DFT results

Q: What does HSE06 hybrid DFT give for SnZn2Ag4SiO8 (P1, No. 1)?
A: The enthalpy of mixing ΔH_mix from the Pc end members Ag2ZnSiO4 and Ag2ZnSnO4 is 7.935 meV per atom.